Simulation summary

Formula; Space group; System; Functional; Remark; Result
4H-carborundum; -; H_{i}–C_{Si} center, 4H polytype, charge 0, spin 1/2, on the hexagonal site of Si, about Cs symmetry, nucleus: Si with 4 C at 1.88 to 1.90 Å, 2.62 Å from the atom with the most spin, mean of 2 alike; DD-PBE0 on HSE06 geometries; -; ∫(ρ↑ − ρ↓) dV over the atom's Voronoi cell 0.036 electrons
OH-terminated amorphous SiO2 (4.1 OH nm⁻²); -; "NH3 adsorbed on a full inhibitor layer of bis(dimethylamino)dimethylsilane (bound by SiMe2(NMe2)2 + H* → SiC4H12N* + C2H7N; 2.1 per nm²), in-plane cell area 1.45 nm²"; r²SCAN+rVV10; "one patch of a glass that a learned potential made; the slab has a lower form"; "minimum N(molecule)–H(surface) distance 1.61 Å; net Bader charge of the adsorbed molecule 0.07 e"
gas-phase reaction InCl3(NMe3) → InCl3 + NMe3; -; -; a collision-limit estimate on PBE0-D3(BJ); not checked against measurements; "upper bound on log10(k∞/s⁻¹) at 200 °C 2.7; upper bound on log10(k∞/s⁻¹) at 300 °C 5.5; upper bound on log10(k∞/s⁻¹) at 400 °C 7.4"
SiF4 adsorbed on bare θ-TaN(0001), ending in Ta; -; coverage 1.12 per nm², reacted: split into SiF3 (on Ta) and F (on Ta), 1 Si-F bond opened; rev-vdW-DF2; "the same calculation in r2SCAN+rVV10 missed its lab check; the surface is metastable, as it has a lower form; other products may be lower"; energy of reactive adsorption from the gas phase, negative for exothermic adsorption -2.07 eV
IGZO (ZnInGaO4); R3m; point defect Ge_{Ga}, modeled as ordered, q = +1 defects at 1E20/cm³, 300 K, single-mode relaxation-time approximation, no phonon scattering by electrons or holes; r²SCAN + T-matrix and Boltzmann transport; "this method missed its lab check on dopants that give free carriers; the defect's scattering is probably a little low; the real, disordered material conducts heat much less well"; "frequency below which phonons carry 50% of the heat 1.7 THz; phonon mean-free-path threshold below which 50% of heat conduction occurs 170 nm"
reaction Rh(CH2CHCH2)3(g) + 51/4 O2(g) → Rh(s) + 9 CO2(g) + 15/2 H2O(g); -; -; RPBE//rev-vdW-DF2; this method missed its lab check, putting depositions too far uphill; "electronic energy of reaction -53.53 eV; ΔG at 200 °C with each gas at 1 bar -54.73 eV; ΔG at 300 °C with each gas at 1 bar -55.06 eV; ΔG at 400 °C with each gas at 1 bar -55.39 eV"
porous organosilicate glass (SiCOH) with two methyl groups to three Si (modelled as Si27C18O45H54); -; one Ne atom, at one cell's bottleneck, centred 2.89 Å from the nearest atom of the undisturbed glass, closest contact Ne to O 2.94 Å; transition-state theory on r²SCAN+rVV10; "not checked against measurements; the glass is a bond-switching model; may be far too high, as there is hardly a barrier; a lower path may be missing; uncertain by an order of magnitude or more; a real film may be far more permeable"; "log_10 of the 25 °C dilute-gas permeability through that cell, expressed in mol s⁻¹ m⁻¹ Pa⁻¹ -11.1; log_10 of the 200 °C dilute-gas permeability through that cell, expressed in mol s⁻¹ m⁻¹ Pa⁻¹ -11.5; log_10 of the 400 °C dilute-gas permeability through that cell, expressed in mol s⁻¹ m⁻¹ Pa⁻¹ -11.7"
Si(100)-(2×1) slab fully F-capped at the dimers, one F per dimer atom; -; "etch step (*Ge)2SiF2 → the surface without it + SiF2(g) (SiF2 leaving; once the site has reacted with 1 F2; Ge in place of three of the site's Si neighbours), 1.18 nm² slab cell"; rev-vdW-DF2//r²SCAN+rVV10; "r2SCAN+rVV10 missed its lab check on barriers; a lower path may exist; no saddle was found"; "reaction barrier 2.23 eV; overall activation energy with desorption included, taken as the largest climb from any state to a later one 2.23 eV"
a-Si3N4 slab terminated by NH2 (4.3 nm⁻²) and NH (4.3 nm⁻²); -; reaction N-H* + SiH(NMe2)3 → N-SiH(NMe2)2* + HNMe2 (SiH(NMe2)3 = tris(dimethylamino)silane), cell footprint 1.16 nm², gas pressure set to 10 Pa; transition-state theory on r²SCAN+rVV10; "this method missed its lab check on sticking probabilities; its edge-sharing tetrahedra may be unusually reactive; one patch of a glass that a learned potential made; the adsorbed and transition states count from slightly different forms of the surface; the slab has a lower form"; "common logarithm of the net per-site reaction rate in s⁻¹ at 150 °C, competition from other reactions ignored -8.4; common logarithm of the net per-site reaction rate in s⁻¹ at 250 °C, competition from other reactions ignored -7.3; common logarithm of the net per-site reaction rate in s⁻¹ at 350 °C, competition from other reactions ignored -6.5; common logarithm of the net per-site reaction rate in s⁻¹ at 450 °C, competition from other reactions ignored -6.0"
the reaction SiH2OC(CH3)(CHC(CH3)(O))* → SiHOC(CH3)(CHC(CH3)(O))* + H* on Ir(211); -; -; RPBE//rev-vdW-DF2; "not checked against measurements; a pose with a barely broken bond is lower"; ΔE_rxn (species adsorbed separately) -1.11 eV
180° DW on (010) in o-HfO2 (Pca21); -; tetragonal pattern retained, polar layers in registry, εa = -1.5% and εb = 0% normal to the polar axis; r²SCAN+rVV10; -; "mean Hf bond length inside a domain 2.136 Å; mean bond length of Hf at the wall 2.151 Å; ⟨d(Hf)⟩, saddle point of wall motion 2.174 Å"
polar orthorhombic (Pca21) HfO2 with Ta on 12.5% of the cation sites and N on 6.25% of the anion sites; -; unstressed, one Hf28Ta4O60N4 special quasi-random structure, single-domain, long axis labelled 1, positive 3 along the polarization relative to the fluorite parent phase; r²SCAN+rVV10; not checked against measurements; "stiffness matrix element C44 98 GPa; stiffness matrix element C55 99 GPa; stiffness matrix element C66 141 GPa"
elementary step SiCl2I2* → SiClI2* + Cl* over the silicon-terminated (021) facet of C49-phase TiSi2 (axis convention a < c < b); -; -; r²SCAN+rVV10//rev-vdW-DF2; "the same calculation in rev-vdW-DF2 missed its lab check; a lower path, on which other bonds change too, may exist"; "forward barrier Ea,fwd, referenced to the adsorbed reactant 0.55 eV; transition-state energy relative to the gas-phase reactant 0.06 eV"
an isolated pair of neutral Sn and Pt atoms; -; lowest electronic state found, spin-unrestricted; scalar-relativistic r²SCAN; -; "net number of unpaired electrons at 1.6 Å 0.00; net number of unpaired electrons at 1.8 Å 0.00; net number of unpaired electrons at 2 Å 0.00; net number of unpaired electrons at 2.2 Å 0.00"
Si-terminated CoSi2(111) surface with one Si atom at 1.5 Å depth replaced by Ti; -; -; BEEF-vdW on rescaled rev-vdW-DF2 geometries; "the same calculation in rev-vdW-DF2 missed its lab check on pure metals; the thin clean slab is slightly more stable with its upper planes slid"; "ΔE_sub (Ti from Ti(s), Si to Si(s)) -0.19 eV; segregation energy relative to the equivalent site 6.1 Å below the surface (negative if this site is favored) -0.03 eV"
gas-phase dissociative electron attachment e⁻ + SnF(dmamp) → SnF + dmamp⁻; -; dmamp: 1-dimethylamino-2-methyl-2-propoxo; r²SCAN-D4//ωB97X-D3(BJ); not checked against measurements; reaction threshold energy from thermochemistry at 0 K 2.34 eV